First-principles data

Ti$_{3}$Te$_{4}$ (#12); DFT (r2SCAN); nearest neighbours (Ti–Te) 2.75 Å
Rb$_{2}$KNp$_{2}$O$_{7}$ (#4); DFT (r2SCAN); nearest neighbours (Np–O) 1.92 Å; nearest neighbours (Rb–O) 2.87 Å; nearest neighbours (K–O) 2.98 Å
Ca$_{5}$Si$_{2}$Sb (#140); DFT (r2SCAN); nearest neighbours (Si–Si) 2.51 Å; nearest neighbours (Ca–Si) 3.05 Å; nearest neighbours (Ca–Sb) 3.31 Å
Sr$_{3}$Ru(CN)$_{3}$ (#176); DFT (r2SCAN); nearest neighbours (C–N) 1.23 Å; nearest neighbours (Ru–C) 1.90 Å; nearest neighbours (Sr–N) 2.55 Å
Rb3U2S7 (C2/m); r²SCAN+rVV10; nearest neighbours (U–S) 2.43 Å; nearest neighbours (Rb–S) 3.47 Å
Ba$_{3}$Sr$_{2}$Bi$_{3}$ (#193); r²SCAN+rVV10; nearest neighbours (Ba–Bi) 3.46 Å; nearest neighbours (Sr–Bi) 3.62 Å
CsNaBiF6 (P-31c); DFT (r2SCAN); nearest neighbours (Bi–F) 2.14 Å; nearest neighbours (Na–F) 2.31 Å; nearest neighbours (Cs–F) 3.03 Å
Ba$_{6}$Sn$_{2}$N (#14); DFT (r2SCAN); nearest neighbours (Ba–N) 2.71 Å; nearest neighbours (Ba–Sn) 3.54 Å
Sr$_{5}$SbP$_{2}$ (#140); r²SCAN+rVV10; nearest neighbours (Sr–P) 2.97 Å; nearest neighbours (Sr–Sb) 3.61 Å
Rb6ReP4 (P63mc); r²SCAN+rVV10; nearest neighbours (Re–P) 2.26 Å; nearest neighbours (Rb–P) 3.38 Å
Ca$_{5}$Al (#12); DFT (r2SCAN); nearest neighbours (Ca–Al) 3.19 Å; nearest neighbours (Ca–Ca) 3.67 Å
Ba$_{5}$Sn$_{2}$Sb (#140); DFT (r2SCAN); nearest neighbours (Sn–Sn) 3.00 Å; nearest neighbours (Ba–Sn) 3.61 Å; nearest neighbours (Ba–Sb) 3.80 Å
(O$_{2}$)FeF$_{6}$ (#2); r²SCAN+rVV10; nearest neighbours (O–O) 1.14 Å; nearest neighbours (Fe–F) 1.73 Å
HgCrF$_{6}$ (#2); r²SCAN+U; nearest neighbours (Cr–F) 1.80 Å; nearest neighbours (Hg–F) 2.18 Å
Ba4MgGa3 (Pmm2); DFT (r2SCAN); nearest neighbours (Ga–Ga) 2.64 Å; nearest neighbours (Mg–Ga) 2.64 Å; nearest neighbours (Ba–Ga) 3.39 Å
Ba$_{2}$PtAl$_{2}$ (#166); DFT (r2SCAN); nearest neighbours (Pt–Al) 2.56 Å; nearest neighbours (Ba–Al) 3.46 Å
Y$_{4}$Cu$_{3}$Al (#25); DFT (r2SCAN); nearest neighbours (Cu–Cu) 2.61 Å; nearest neighbours (Cu–Al) 2.64 Å; nearest neighbours (Y–Cu) 2.86 Å
BaU$_{2}$S$_{5}$ (#140); DFT (r2SCAN); nearest neighbours (U–S) 2.69 Å; nearest neighbours (Ba–S) 3.35 Å
Ba$_{5}$AgIn$_{2}$ (#140); DFT (r2SCAN); nearest neighbours (In–In) 2.97 Å; nearest neighbours (Ba–In) 3.63 Å; nearest neighbours (Ba–Ag) 3.84 Å
Ba$_{3}$PdBi (#11); r²SCAN+rVV10; nearest neighbours (Ba–Pd) 3.11 Å; nearest neighbours (Ba–Bi) 3.59 Å
Cs$_{2}$NiI$_{4}$ (#123); r²SCAN+U+rVV10; nearest neighbours (Ni–I) 2.69 Å; nearest neighbours (Cs–I) 3.88 Å
Ca$_{5}$In$_{2}$N$_{4}$ (#64); DFT (r2SCAN); nearest neighbours (In–N) 2.15 Å; nearest neighbours (Ca–N) 2.36 Å
Ba12As5N2 (C2/m); r²SCAN+rVV10; nearest neighbours (Ba–N) 2.75 Å; nearest neighbours (Ba–As) 3.28 Å
Li2ZnNpF8 (Cmmm); DFT (r2SCAN); nearest neighbours (Li–F) 1.92 Å; nearest neighbours (Zn–F) 1.93 Å; nearest neighbours (Np–F) 2.11 Å